Calculated properties

| crystal | space group | case | method | remark | result |
|---|---|---|---|---|---|
| Si(100)-(2×1) with the dangling bond of each dimer atom saturated by H | - | band of the C-O stretch of O bonded to C and Ir (mixed with the antisymmetric deformation of CH3 bonded to C; C-C stretch of CH bonded to two C; the lower in wavenumber of 2 such; one mode per cell) at the reacting site after the step Si-H* + Ir(acac)3 → Si-Ir(acac)2* + Hacac, A_cell = 1.2 nm² | DFT (PBEsol) | not checked against measurements; the product may have lower forms | infrared intensity (per cell, field normal to the surface) 0.8 km/mol |
| cubic gallium phosphide | - | pair made of a Mg atom occupying a Ga lattice site and an O atom occupying a P lattice site, charge 0, C3v symmetry, atom: the defect's Mg, with 1 O and 3 P as neighbours | r2SCAN meta-GGA | the cell may be too small | single-atom (Einstein) wavenumber (stiffest axis, with all other atoms held) 291 cm-1; single-atom (Einstein) wavenumber (middle axis, with all other atoms held) 275 cm-1; single-atom (Einstein) wavenumber (softest axis, with all other atoms held) 275 cm-1 |
| gas-phase oxidative addition Rh(EtCp)(CO) + CH3CH2I → Rh(C2H5)(EtCp)I(CO) | - | - | PW6B95-D3(BJ)//ωB97X-D3(BJ) | the same calculation in ωB97M-V missed its lab check on activation energies; backside and radical paths weren't searched | activation enthalpy at 298 K (from separated reactants, singlet path) -23.7 kJ/mol |
| gas-phase ligand exchange Ni(Me-amd)2 + BH3 → NiH(Me-amd) + BH2N(C(CH3)(NCH3))(CH3) | - | Me-amd: N,N'-dimethylacetamidinate | r2SCAN-D4//ωB97X-D3(BJ) | not checked against measurements; spin-contaminated | transition-state enthalpy at 298 K (relative to the separated reactants, singlet path, step 1 of 2) -123.4 kJ/mol |
| β-Si3N4(0001) with 6.0 NH2 and 6.0 NH per nm² | - | Si atom (in C4H13N2Si; bonded to H and 2 N, and to N of the surface) of the adsorbed product of the step N-SiH2(NEt2)* + NH2 → N-SiH(NH2)(NEt2)* + H (earlier: SiH2(NEt2)2 binds at N-H and loses NEt2 as HNEt2), coverage 0.67 per nm² | r2SCAN ΔSCF on r2SCAN+rVV10 geometries | not checked against measurements; the product may have lower forms | core-level Si 2p3/2 binding-energy shift (relative to Si bonded to 2 H and 2 N in gaseous SiH2(NEt2)2) -1.01 eV; initial-state part of the Si 2p3/2 shift (relative to Si bonded to 2 H and 2 N in gaseous SiH2(NEt2)2) -0.16 eV; final-state (screening) part of the Si 2p3/2 shift (relative to Si bonded to 2 H and 2 N in gaseous SiH2(NEt2)2) -0.85 eV |
| SiO2 on Si(001) | - | O atom (bonded to 1 H at 0.97 Å and 1 Si at 1.61 Å with an angle of 117°; 3.5 Å from the defect's centre; 4.0 Å into the amorphous SiO2 from the interface) at a Si dangling bond (backed by three O) with added S (charge 0; spin moment 1 μB; 2.9 Å into the amorphous SiO2 from the interface) in a stack | HSE06 hybrid DFT | one small model of the interface | intrinsic-atomic-orbital (IAO) charge of O (ground state) -0.85 e |
| hydroxylated monoclinic ZrO2(-111), with 2.3 terminal OH, 2.3 bridging OH and 2.3 H2O per nm² | - | reaction O-H* + MoO2Cl2 → O-MoO2Cl* + HCl (first ligand exchange), 1.33 nm² cell | r2SCAN+rVV10 | other bonds change too | zero-point correction to the reaction energy (from the separated reactants to the separated products) -0.11 eV |
| wurtzite ZnO | P63mc | Ba on Zn's site, neutral, 1e20 defects/cm³ | HSE06 (partly with r2SCAN force constants) + T-matrix and Boltzmann transport | the same calculation in r2SCAN missed its lab check | mean phonon-defect scattering rate from the mass change alone (1.5 THz) 1.6 ns⁻¹; mean phonon-defect scattering rate from the mass change alone (2 THz) 9.0 ns⁻¹; mean phonon-defect scattering rate from the mass change alone (3 THz) 36 ns⁻¹; mean phonon-defect scattering rate from the mass change alone (4 THz) 23 ns⁻¹ |
| sapphire (alumina) | - | pair made of a Cl atom occupying an O lattice site and a N atom occupying an O lattice site, charge +1, spin 1/2, about C1 symmetry, nucleus: Cl with 4 Al at 2.15 to 2.32 Å, part of the defect, 2.61 Å from the atom with the most spin | PBEsol on HSE06 geometries | the isotropic part lacks core polarization; in a test radical the isotropic part was over 25% off the all-electron value | isotropic ³⁵Cl hyperfine coupling a 30.1 MHz; axial ³⁵Cl hyperfine coupling b (A∥ = a + 2b) 12.9 MHz |
| antipolar orthorhombic (Pbca) HfO2 with Ba on 6.25% of the cation sites and compensating vacancies on 3.12% of the O sites | - | clamped to the polar phase's (111) plane at +2% biaxial strain, in its own lowest orientation, one quasi-random Hf30Ba2O62 cell | r2SCAN+rVV10 | - | effective coordination number of Ba 7.4; mean bond length of Ba 2.647 Å; effective coordination number of Hf 6.5; mean bond length of Hf 2.137 Å; effective coordination number of O 3.2; mean bond length of O 2.138 Å |
| Si36O75H6 model of amorphous SiO2 with a 1:6 OH-to-Si ratio | - | reaction Si-OH + CH3OH → Si-OCH3 + H2O of one molecule with one Si-OH bond, attack at Si in 4-fold O coordination, leaving O attached to 1 H and 1 Si with a bond angle of 121°, at one 1.61 Å bond selected for a low-energy TS | transition-state theory on r2SCAN+rVV10 | not checked against measurements; the glass is a bond-switching model; may be several orders of magnitude too high; the highest of 2 saddles; no tunnelling or back reaction | log10 of the rate constant in s⁻¹ (once the molecule is beside the bond, 25 °C) -7.3 |
| F-43m InP with [As_P] = 1.2×10²¹ cm⁻³ (6.25% of P sites) | - | periodic doping, neutral charge state, lattice vectors held at pristine r2SCAN+rVV10 values, SOC off | LAK on r2SCAN geometries | not checked against measurements | calculated band gap of the undoped host 1.598 eV; calculated gap between the doped cell's filled and empty bands (at the sampled k-points) 1.566 eV |